Computed values

We ran AM05 on rhombohedral CoGe<sub>4</sub>Ni<sub>3</sub> (R3) (in the unit cell of CoNi<sub>3</sub>Si<sub>4</sub>) and found that its density of states at the Fermi level is 0.382 states/eV per atom. When rhombohedral C<sub>2</sub>NbSc (R-3m) ((0001) biaxial strain, ε<sub>∥</sub> = +1%, ε<sub>⊥</sub> = 0) is calculated with vdW-DF-C09, the density of states at the Fermi level is 0.162 states/eV per atom and the mean Fermi velocity is 5.306 10⁵ m/s. When Ni2GeSi (Pmc21) (-3.6% uniaxial strain along [100]) is calculated with RPBE, the density of states at the Fermi level is 0.314 states/eV per atom. We ran LDA on orthorhombic Cu<sub>5</sub>NiSn<sub>2</sub> (Amm2) (pressurized to 7.5 GPa) and found that its density of states at the Fermi level is 0.370 states/eV per atom.